DFT results

PBEsol run on HgZn2SeTe2 [Imm2, #44] finished: cell volume per atom = 28.2 Å³/atom
HSE03 run on cubic perovskite CsCdF3 [Pm-3m, #221] finished: calculated direct gap Eg,dir = 6.389 eV
PBEsol run on NaLiV2Se4 [P2/m, #10], ε_[001] = +1.5%, uniaxial finished: unit-cell edge length a = 6.441 Å, unit-cell edge length b = 3.591 Å, lattice parameter c = 6.704 Å, density = 4.795 g/cm3, average distance from each atom to its closest neighbor = 2.611 Å, shortest center-to-vertex distance in the V coordination polyhedron = 2.519 Å
r2SCAN run on Pt3PdGe2Si2 [Pm, #6], ε_[100] = -1.6%, uniaxial finished: maximum distance from Pd to its first-shell neighbors = 2.965 Å, average lateral strain = 0.538 %